[DFT (r2SCAN)] cubic nickel monoaluminide (Pm-3m, no. 221), vacancy-mediated Ti diffusion, substitutional on the Al site, paired with V_Al (remark: not checked against measurements): binding energy of the solute–vacancy pair (positive values mean binding) = 0.13 eV
[CCSD(T)//PBE0-D3(BJ)] gas-phase reaction Ag(C5Me5) → Ag + C5Me5 (remark: not checked against measurements): bond dissociation enthalpy, ΔH_298 = 128.2 kJ mol⁻¹
[r2SCAN+rVV10] amorphous Ta2O5 surface with an OH density of 4.7 nm⁻², bis(acetylacetonato)dioxomolybdenum adsorbed, 1.27 nm² supercell (remark: one patch of a glass that a learned potential made; the slab has a lower form): minimum interatomic distance between O of the adsorbed molecule and Ta of the substrate surface = 2.17 Å, minimum interatomic distance between O of the adsorbed molecule and H of the substrate surface = 2.09 Å, maximum adsorption-induced Mo–O bond stretching in the molecule = 3 %, Bader charge of the adsorbate = 0.09 e
[HISS] monoclinic hafnium(IV) oxide, interstitial N (N_i), spin-polarized, total moment 0 μB at charge state +3 and 1 μB at charge state +2 (remark: such values missed their lab check): Eem for electron capture at q = +3 (vertical, if radiative) = 3.75 eV
[r2SCAN+rVV10] amorphous Si3N4 with 4.3 NH2 and 4.3 NH per nm², reaction N-[C4H8O]* + Hf(MeCp)2Me(OMe) → N-Hf(MeCp)2(OMe)* + [C4H8O]Me* (Hf(MeCp)2Me(OMe) = methoxo(methyl)bis(methylcyclopentadienyl)hafnium) at a full inhibitor layer of butanal (bound by butanal → C4H8O*; 0.9 per nm²), 1.16 nm² cell (remark: not checked against measurements; a structure isn't fully relaxed; from a constrained structure, not a true saddle; its edge-sharing tetrahedra may be unusually reactive; one patch of a glass that a learned potential made; the slab has a lower form): transition-state energy relative to the separated reactants = 3.41 eV, surface reaction barrier starting from the adsorbed state = 4.49 eV
[RPBE//rev-vdW-DF2] rutile vanadium(IV) oxide (P42/mnm, no. 136) (remark: has imaginary modes; open d shells are described poorly without a U; only collinear orders in a small cell were searched): net magnetisation per formula unit = 1 μ_B, site magnetic moment (max.) = 1.02 μ_B
[r2SCAN+rVV10] brookite-phase TiO2 with 4 of the Ti sites in 8 formula units occupied by Zr, one quasirandom arrangement, vanishing stress tensor, sp. gr. P1 (remark: not checked against measurements; the brookite cell is partly reconstructed; the brookite cell's phonons weren't tested): smallest of the lattice parameters a, b and c = 5.207 Å, intermediate unit-cell length = 5.372 Å, longest lattice parameter = 9.859 Å, volume per formula unit = 34.36 Å^3, maximum displacement d_max from ideal sites = 0.78 Å
[optB88-vdW//rev-vdW-DF2] loss of one H atom from adsorbed SiH3OCH3 to the surface, forming SiH2OCH3* and H*, on Si-terminated TaSi2(10-12) (remark: the same calculation in rev-vdW-DF2 missed its lab check): forward activation barrier from the adsorbed reactant = 0.20 eV, transition-state energy relative to the gas-phase reactant = -0.90 eV
[r2SCAN-D4//ωB97X-D3(BJ)] gaseous AsOBr3, name: tribromooxoarsenic (remark: not checked against measurements): vertical ionisation energy (VIE) = 10.45 eV, adiabatic ionization potential = 10.06 eV, EA_v = 2.12 eV, adiabatic electron affinity = 3.33 eV, VDE of the anion = 3.93 eV
[r2SCAN+rVV10//rev-vdW-DF2] conversion of surface-bound cyclo[C(CH2CH2)CH(O)CHCHCHCH] to cyclo[C(CHCH2)CH(O)CHCHCHCH] by O adatoms, with OH* as co-product, on Ru(10-15) (remark: not checked against measurements): ΔE of reaction with adsorbates at infinite separation = -0.22 eV
[harmonic transition-state theory on rev-vdW-DF2] elementary step H2O* + O* → 2OH* on TiN(100) with mixed N/Ti termination (remark: this method missed its lab check on barriers): lg(k_rev/s⁻¹) at 300 °C, site-normalised, unit coverages = 6.7
[r2SCAN with spin–orbit coupling] rhombohedral Rh3Y2Ge (R-3m, no. 166), cell and coordinates from the r²SCAN meta-GGA: areal ballistic conductance for transport normal to the (0001) plane = 0.752 ×10¹⁵ S/m², areal ballistic conductance for transport normal to the (10-10) plane = 0.434 ×10¹⁵ S/m², areal ballistic conductance for transport normal to the (11-20) plane = 0.419 ×10¹⁵ S/m², areal ballistic conductance for transport normal to the (10-11) plane = 0.493 ×10¹⁵ S/m²